{"formula": "AuCu3-type LaPd3", "case": "-3% biaxial strain parallel to (001)", "xc": "DFT-PBEsol", "remark": "without LO-TO splitting", "highest zone-center phonon frequency [cm⁻¹]": 178}